[r2SCAN meta-GGA] In-Ga-Zn oxide (amorphous, 2:1:1 metal atomic ratio), In atom (neighbours O at 2.12, 2.13, 2.17, 2.17 and 2.32 Å; nearest metal Zn at 2.97 Å; 2.09 Å from the defect) with the most spin in its sphere at an O vacancy (charge +1; the missing O was bonded to 3 In and 1 Zn; nearest metals In at 2.1 Å, Zn at 2.2 Å, In at 2.3 Å, In at 2.5 Å and Ga at 3.3 Å) (remark: a learned potential made the glass; it may ionize in a larger cell; this form is never the stable one in HSE06): s contribution to the local spin moment in the PAW sphere = 0.050 electrons, p spin population ρp inside the atom's PAW sphere = 0.033 electrons, d-projected spin population within the atomic PAW sphere = 0.007 electrons
[r2SCAN+rVV10 with PBEsol's Born charges and ε∞] a (100) superlattice of rutile TiO2 and SiO2, 2 and 1 cation planes in turn, stress-free, space group Pnnm, the ideal rutile cell's axes, single domain at 0 K and fixed strain (remark: this method missed its lab check; undoped rutile TiO2 comes out much too soft): Tr(ε_static)/3 = 48.8, out-of-plane εs = 31.5, static κ along the a axis = 31.5, static permittivity in the b direction = 27.1, c-axis static dielectric constant = 87.6
[r2SCAN meta-GGA] additional gallium atom in the amorphous AlN matrix, charge state +1, averaged over cells (remark: a learned potential made the glass; charge or spin leaves the guest in some cells): Bader charge on the gallium (Ga) atom at the migration transition state = 0.78 e, total magnetization at the diffusion saddle point = 0 Bohr magnetons, Ga nearest-neighbor distance at the top of the migration barrier = 1.94 angstrom, elastic strain energy of the glass network at the migration transition state = 4.14 eV
[HSE06 hybrid DFT] N_O in amorphous In-Ga-Zn-O (In:Ga:Zn = 3:1:2), where the host O had one 1.95 Å bond to Ga and three bonds to In of 2.08, 2.19 and 2.27 Å (remark: a learned potential made the glass; not checked against measurements, and a related check on crystals missed; a single hole may be bound too weakly; one site in one model): effective correlation energy U = -0.89 eV
[r2SCAN+rVV10] unsupported 6-cation-layer (100) slab cleaved from ferroelectric o-HfO₂ (Pca21), polar axis along c, 2 H₂O adsorbed on each surface per 25 Å² cell (remark: not checked against measurements): ⟨q_Bader⟩ of cations in cation layer 1 (surface layer = 1, average of both faces) = 2.65 e, ⟨q_Bader⟩ of cations in cation layer 2 (surface layer = 1, average of both faces) = 2.66 e, ⟨q_Bader⟩ of cations in cation layer 3 (surface layer = 1, average of both faces) = 2.66 e
[PBEsol ΔSCF on r2SCAN+rVV10 geometries] bare anatase TiO2(101), surface Ti atom (bonded to 5 O, and to Cl of the adsorbate; 0.6 Å below the adsorbate-free surface's top heavy atom) beside the adsorbed product of the step MoO2Cl2 → MoO2Cl* + Cl*, coverage 0.86 per nm² (remark: its lab check passed, but had no case like this; its calibration, in a metal, may not carry over; the product may have lower forms; less sure for a transition metal in a compound): Ti 2p3/2 BE (vs. E_vac of the adsorbate-free surface, one-point calibration to experiment) = 463.06 eV
[HSE06 hybrid DFT] Cl_O in amorphous In-Ga-Zn-O (In:Ga:Zn = 2:1:2), Fermi energy at the conduction band edge, ½Cl₂ and ½O₂ reference states, O site formerly bound to Ga (1.80 Å), Zn (1.96 Å), In (2.10 Å) (remark: a learned potential made the glass; not checked against measurements; one site in one model): E_f (q = +1) = 2.02 eV, E_f (q = -1) = 5.91 eV
[transition-state theory on r2SCAN+rVV10] amorphous SiO2 with 4.1 OH per nm², reaction O-H* + SiMe(NMe2)3 → O-SiMe(NMe2)2* + HNMe2 (SiMe(NMe2)3 = tris(dimethylamino)(methyl)silane), 1.45 nm² cell, gas at 10 Pa (remark: this method missed its lab check on sticking probabilities; one patch of a glass that a learned potential made; the slab has a lower form): activation energy of the reaction from the adsorbed state, from the local Arrhenius slope at 250 °C = 0.89 eV, log10 of the pre-exponential factor for the reaction from the adsorbed state in s⁻¹ at 250 °C = 12.1, log10 of the rate constant from the adsorbed state in s⁻¹ at 250 °C = 3.6, common logarithm of the rate coefficient for the reverse process (per second) at 250 °C = -1.1, decadic logarithm of the reaction probability per incident molecule at 250 °C = -5.5
[r2SCAN+rVV10] fluorine adatom on bare amorphous InGaZnO₄, coverage of 0.86 × 10¹⁴ cm⁻² (remark: not checked against measurements; one small patch, and a learned potential made the glass): adsorption energy E_ads (negative = exothermic) = -2.83 eV, adsorption energy referenced to half a gas-phase F₂ molecule = -1.96 eV
[scalar-relativistic MP2] an isolated pair of neutral Se and Sr atoms, lowest electronic state found, relative to the separate atoms (remark: not checked against measurements; less sure, as one determinant describes the pair poorly): E_int at R = 1.4 Å = 35.58 eV
[ωB97M-V/C-PCM//B3LYP-D4] HF-induced splitting of Si(OH)₃-OSiF₃ (SiO₂ model cluster) at its Si–O bond with H₃O⁺ as co-reactant under aqueous conditions, associative mechanism, 3 additional explicit waters, preformed etchant complex at 1 mol/L (remark: this method missed its lab check): relative Gibbs energy of the pre-reactive complex (25 °C, separated reactants as zero) = 35.4 kJ/mol, free energy of TS1 (Si–F formation with H transfer) relative to the isolated reactants at 25 °C = 57.7 kJ/mol, Gibbs free energy change for forming the intermediate adduct from the separated reactants at 25 °C = 30.6 kJ/mol, G(TS2) − G(separated reactants) for Si–O bond breaking with H transfer at 25 °C = 41.3 kJ/mol, Gibbs free energy of the product complex relative to the separated reactants at 25 °C = 21.1 kJ/mol
[HSE06 hybrid DFT] S-site Co in free-standing 2H-WS₂ single layer (remark: a hybrid suits the metal reservoir poorly; not checked against measurements): formation energy when neutral (from hcp Co and α-S) = 3.65 eV